{"formula": "tiemannite (mercury(II) selenide)", "xc": "DFT-LDA", "isotropic aggregate V_P [km/s]": 3.050, "isotropic aggregate V_S [km/s]": 1.321, "Debye temperature from elastic constants [K]": 146.4, "experimental value": "Debye temperature 151 K (zincblende, from elastic constants, low-temperature limit)"}
{"formula": "monoclinic WSeTe", "sg": "No. 6", "xc": "DFT (PBEsol)", "remark": "doubtful: it includes the strain energy of another functional's geometry", "formation enthalpy [eV per atom]": -0.25}
{"formula": "trigonal ordered Hf0.5Zr0.5N", "sg": "No. 164", "case": "P-3m1 ordering, 25% unlike pairs", "xc": "PET-OMat-S (machine-learned potential)", "energy relative to the P3m1 ordering [meV atom⁻¹]": 0.851}
{"formula": "ilmenite-type manganese metagermanate", "sg": "No. 148", "xc": "DFT (PBEsol)", "remark": "doubtful", "m_h* (harmonic average over directions) [m_0]": 2.375}
{"formula": "cubic perovskite BaNbO3", "sg": "Pm-3m", "xc": "DFT (PBEsol)", "a-axis lattice constant [Å]": 4.082, "density [g/cm3]": 6.793, "mean NN distance [Å]": 2.210, "shortest center-to-vertex distance in the O coordination polyhedron [Å]": 2.041, "maximum first-shell bond length around oxygen [Å]": 2.041, "experimental value": "a = 4.093 Å (perovskite, second of two samples, powder diffraction)"}
{"formula": "hexagonal NbReS2Te2", "sg": "No. 187", "xc": "rev-vdW-DF2", "atomic volume [Å3/atom]": 22.0}
{"formula": "trigonal SiSbCl", "sg": "No. 156", "xc": "rev-vdW-DF2", "mean magnitude of the group velocity on the Fermi surface [10⁵ m/s]": 4.116}
{"formula": "trigonal VMo2S3Se3", "sg": "No. 156", "xc": "optB88-vdW", "formation enthalpy [eV per atom]": -0.91}
{"formula": "NbCo2Pt", "sg": "P4/mmm", "case": "-1% uniaxial strain along [110]", "xc": "DFT (PBEsol)", "a-axis lattice constant [Å]": 3.771, "lattice parameter c [Å]": 3.598, "density [g/cm3]": 13.17, "mean NN distance [Å]": 2.606, "shortest center-to-vertex distance in the Pt coordination polyhedron [Å]": 2.606, "maximum first-shell bond length around platinum [Å]": 2.681}
{"formula": "trigonal Ga4Al2P3As3", "sg": "No. 156", "xc": "RPBE", "electron effective mass [m_0]": 0.16}
{"formula": "ReSTe", "case": "sheet, on the lattice of WSTe", "xc": "DFT (PBEsol)", "calculated VBM–CBM gap [eV]": 0.00}
{"formula": "hexagonal ordered W0.5Mo0.5SSe", "sg": "No. 187", "case": "-1.5% equibiaxial strain in (0001)", "xc": "PBE+D3(BJ)", "perpendicular strain ε_⊥ along the (0001) normal [%]": 0.541}
{"formula": "tetragonal ZrNbCN", "sg": "No. 123", "case": "-1.5% [001] uniaxial strain, lateral dimensions fixed", "xc": "r2SCAN meta-GGA", "remark": "without LO-TO splitting", "highest-frequency Γ mode without LO–TO splitting [1/cm]": 581}
{"formula": "triclinic Cu2FeMo2O8", "sg": "No. 2", "xc": "PBE+U", "formation enthalpy [eV per atom]": -1.60}
{"formula": "monoclinic PtSTe", "sg": "No. 8", "case": "+3% [010] uniaxial strain", "xc": "DFT (PBEsol)", "maximum first-shell bond length around tellurium [Å]": 2.686, "average transverse strain [%]": -1.383}
{"formula": "SbScSeTe2", "case": "sheet", "xc": "HSEsol", "calculated VBM–CBM gap [eV]": 1.25}
{"formula": "tetragonal Pb2ZnSSe2", "sg": "No. 119", "xc": "r2SCAN meta-GGA", "electron effective mass [m_0]": 0.53}
{"formula": "orthorhombic HfZrN", "sg": "No. 65", "case": "-1.6% equibiaxial strain in (100)", "xc": "DFT (PBEsol)", "maximum first-shell bond length around nitrogen [Å]": 2.225, "perpendicular strain ε_⊥ along the (100) normal [%]": 0.923}
{"formula": "trigonal AuCuSbBi", "sg": "No. 156", "xc": "PET-OMat-S (machine-learned potential)", "C44 [GPa]": 18.61, "VRH Poisson's ratio": 0.397, "isotropic aggregate V_P [km/s]": 3.006, "isotropic aggregate V_S [km/s]": 1.245, "Debye temperature from elastic constants [K]": 147.2}
{"formula": "monoclinic Sr4RuIrO8", "sg": "No. 12", "case": "-3% (010) biaxial strain, out-of-plane dimension fixed", "xc": "DFT (PBEsol)", "mean NN distance [Å]": 2.050, "shortest center-to-vertex distance in the Ru coordination polyhedron [Å]": 1.867, "maximum first-shell bond length around ruthenium [Å]": 2.017}
{"formula": "hexagonal aluminium diboride", "sg": "No. 191", "xc": "DFT (PBE)", "DOS near E_F (about ±0.2 eV) [states/eV per atom]": 0.125}
{"formula": "Ruddlesden-Popper Sr2SnO4", "sg": "I4/mmm", "xc": "DFT (PBEsol)", "density [g/cm3]": 5.734, "mean NN distance [Å]": 2.141, "a-axis lattice constant [Å]": 4.064, "lattice parameter c [Å]": 12.56, "average nearest-neighbor distance at the 6-coordinate Sn site [Å]": 2.043, "experimental value": "a = 4.037, c = 12.53 Å (K2MgF4 type)"}
{"formula": "rhombohedral Hf2Ti2CN3", "sg": "No. 166", "case": "+3% [0001] uniaxial strain", "xc": "DFT (PBE)", "calculated VBM–CBM gap [eV]": 0.00}
{"formula": "orthorhombic PdNiGe2", "sg": "No. 31", "case": "+2.4% [010] uniaxial strain, lateral dimensions fixed", "xc": "DFT (PBEsol)", "DOS near E_F (about ±0.2 eV) [states/eV per atom]": 0.317, "tension-positive uniaxial stress [GPa]": 4.616}
{"formula": "Ga3AlP2Bi2", "sg": "Amm2", "xc": "MACE-MPA-0 (machine-learned potential)", "remark": "doubtful: it relaxed to a cell whose proportions differ from the given one's by over 8%", "atomic volume [Å3/atom]": 26.3}
{"formula": "Bi2Se2Te", "case": "isolated sheet, strained -1.5% along both in-plane axes", "xc": "PBEsol+D3(BJ)", "strain energy [meV atom⁻¹]": 3.946, "average in-plane stress (tensile positive) [N/m]": -1.315}
{"formula": "monoclinic ordered Hf0.5Zr0.25Ti0.25O2", "sg": "No. 6", "case": "-2.4% [001] uniaxial strain", "xc": "DFT (PBEsol)", "strain energy [meV atom⁻¹]": 2.612, "tension-positive uniaxial stress [GPa]": -2.821}
{"formula": "SnMgTe2", "sg": "R-3m", "xc": "DFT (PBEsol)", "formation enthalpy [eV per atom]": -0.53}
{"formula": "monoclinic Hf3PtSi4", "sg": "No. 6", "xc": "PET-OMat-S (machine-learned potential)", "shear modulus (VRH average) [GPa]": 49.56, "modulus of elasticity (Hill average) [GPa]": 132.5, "VRH Poisson's ratio": 0.337, "isotropic aggregate V_P [km/s]": 4.418, "isotropic aggregate V_S [km/s]": 2.193, "Debye temperature from elastic constants [K]": 285.1}
{"formula": "monoclinic Hf2WTiO8", "sg": "No. 6", "case": "-1.6% equibiaxial strain in (001)", "xc": "PET-OMat-S (machine-learned potential)", "atomic volume [Å3/atom]": 12.0}
{"formula": "trigonal ordered Ge0.375Si0.625", "sg": "No. 156", "xc": "Tersoff (force field)", "remark": "without LO-TO splitting", "highest-frequency Γ mode without LO–TO splitting [1/cm]": 511}
{"formula": "W7Cr", "sg": "C2/m", "xc": "GFN1-xTB (tight binding)", "remark": "without LO-TO splitting", "highest-frequency Γ mode without LO–TO splitting [1/cm]": 256}